Computed values

Task: estimate the PBE result for HfZr3O8 in Amm2 (-3% uniaxial strain along [001]).
Answer: longest distance from Hf to its first shell of neighbours 2.079 Å and mean transverse strain 0.315 %

Task: estimate the r²SCAN result for HfMo2N3 in C2/m, #12 (under uniaxial strain of +1.6% in the [010] direction).
Answer: longest distance from Hf to its first shell of neighbours 2.281 Å and mean transverse strain -0.375 %

Task: estimate the PBEsol result for HfZrTi2Si4 in Pm, #6 ((010)-plane biaxial strain: +2.25%).
Answer: longest distance from Hf to its first shell of neighbours 2.909 Å and strain normal to the (010) plane -1.698 %

Q: What does PBE give for monoclinic hafnium oxide in P2_1/c, #14 (under uniaxial strain of +0.8% in the [010] direction)?
A: The longest distance from Hf to its first shell of neighbours is 2.277 Å and the mean transverse strain is -0.314 %.

Task: estimate the PBEsol result for hafnium titanate in P2_1, #4 ((001)-plane biaxial strain: -0.75%).
Answer: longest distance from Hf to its first shell of neighbours 2.201 Å

Q: What does PBE give for Hf3Ta2NbC6 in C2/m, #12 ((001)-plane biaxial strain: +1%)?
A: The longest distance from Hf to its first shell of neighbours is 2.321 Å and the strain normal to the (001) plane is -0.611 %.

Q: What does PBEsol give for HfZrO4 in Pc (-3% biaxial strain in the (001) plane)?
A: The longest distance from Hf to its first shell of neighbours is 2.169 Å and the strain normal to the (001) plane is 2.163 %.

Task: estimate the PBE result for HfNb3Si4 in Pm, #6 (under uniaxial strain of +1.2% in the [100] direction).
Answer: longest distance from Hf to its first shell of neighbours 2.856 Å and mean transverse strain -0.346 %